Calculated properties

optB88-vdW//rev-vdW-DF2 gives the reaction Mo(HN(CH3)2)(N(CH3)2)3(NH)* → Mo(N(CH3)2)3(NH)* + HN(CH3)2* on Mo/N-terminated β-Mo2N(001) (remark: this method puts whole depositions too far uphill) a surface reaction energy ΔE, each adsorbate in its own cell of -1.05 eV. RPBE//r²SCAN+rVV10 predicts that the reaction O-H* + MoO2Cl2 → O-MoO2Cl* + HCl on TiN(111) + 1 ML O (next-layer N sites) + 1/3 ML H (on O) (surface cell area 0.93 nm²) (remark: not checked against measurements) has an energy change of reaction from isolated reactants to adsorbed products of 0.31 eV, a reaction energy including product desorption, relative to the separated reactants of 0.39 eV and an energy required to desorb the gaseous product of 0.08 eV. rev-vdW-DF2 gives breakdown of W(OH)F4 already adsorbed on tungsten (110) into WF4* and OH* (remark: this method puts whole depositions too far uphill) a surface reaction energy ΔE, each adsorbate in its own cell of -0.49 eV. RPBE//rev-vdW-DF2 predicts that CH2C(O)CHC(C)O(ads) → CH2C(O)CC(C)O(ads) + H(ads) on the Mo(321) surface (remark: not checked against measurements) has a surface reaction energy ΔE, each adsorbate in its own cell of 0.12 eV. rev-vdW-DF2//r²SCAN+rVV10 gives the reaction O-H* + WCl5 → O-WCl4* + HCl at a full inhibitor layer of acetylacetone (enol) (bound by Hacac + OH* → C5H7O2* + H2O; 3.6 per nm²), less one molecule per cell, on non-crystalline Al2O3 with 7.2 surface OH groups per square nanometer (surface cell area 1.11 nm²) (remark: not checked against measurements; a product has no bond to the surface, and might desorb; a surface atom is drawn up, over an unknown barrier; one patch of a glass that a learned potential made; the slab has a lower form) an energy change of reaction from isolated reactants to adsorbed products of -1.71 eV and a reaction energy including product desorption, relative to the separated reactants of -1.33 eV. rev-vdW-DF2 gives the reaction HCO* → CH* + O* on Si-terminated Mo3Si(110) (remark: not checked against measurements) a surface reaction energy ΔE, each adsorbate in its own cell of -0.87 eV. HSE06-D3(BJ)//r²SCAN+rVV10 with a ωB97M-V cluster correction gives the etch step (*O)3Si(CF3) + HF(g) + H2O(g) → (*O)2SiF(CF3) + *OH + H2O(g) (HF breaking the Si-O back bond, with H2O as the proton's relay) on α-cristobalite SiO2(101) with 4.9 single silanols per nm² (1.63 nm² cell) (remark: not checked against measurements; the product is barely a minimum) a reaction energy before product desorption (relative to isolated reactants) of 0.31 eV. rev-vdW-DF2//r²SCAN+rVV10 predicts that the reaction N-SiH2I* + N → N-SiHI* + NH (hydrogen abstraction by a radical; following N-H* + SiH2I2 → N-SiH2I* + HI; the grafted Si is bonded to one NH of the surface) on β-Si3N4(0001) with respective NH2 and NH surface densities of 6.0 and 6.0 nm⁻² (cell area 1.50 nm²) (remark: not checked against measurements) has an energy of reaction ΔEr (reactants and products both separated) of 0.09 eV, a reaction energy ΔEr before product desorption, referenced to the separated reactants of -0.14 eV and a volatile by-product desorption energy of 0.22 eV. RPBE//rev-vdW-DF2 gives the surface reaction CH3NC(CH3)NC(ads) + O(ads) → CH2NC(CH3)NC(ads) + OH(ads) on Ni(111) (remark: not checked against measurements) a surface reaction energy ΔE, each adsorbate in its own cell of 0.51 eV. optB88-vdW//rev-vdW-DF2 gives the reaction Al(CH3CH(CH2)CH3)3I* + Cu* → Al(CH3CH(CH2)CH3)2I* + Cu(CH3CH(CH2)CH3)* on Al-terminated θ-CuAl2(001) (remark: this method puts whole depositions too far uphill; the surface itself rearranges) a surface reaction energy ΔE, each adsorbate in its own cell of -0.26 eV. r²SCAN on r²SCAN+rVV10 geometries predicts that the reaction Si-Si + H2O → Si-OH + H-Si of one molecule with one Si-Si bond in Si40C44H60 model of a-SiC:H at 42 at% H (attack at Si bearing 3 C and 1 Si, leaving Si bearing 3 C and 1 Si at 96°, 101° and 118° to the reacting bond, one 2.4 Å bond chosen for low transition-state energy) (remark: the same calculation in r2SCAN+rVV10 missed its lab check on reaction energies; the glass is a bond-switching model) has an energy of reaction from the separated gas molecule and glass, negative when energetically favored of -0.20 eV. rev-vdW-DF2//r²SCAN+rVV10 gives the reaction SiH3(g) + Cl* → SiH3Cl(g) (abstraction by a radical) at a surface Ge atom on Ge(111) surface with Cl termination (1.25 nm² supercell) (remark: not checked against measurements; its electronic state is in doubt) an energy of the adsorbed products relative to the separated reactants, before desorption of -1.46 eV and an energy of desorption of the gaseous product of 0.33 eV.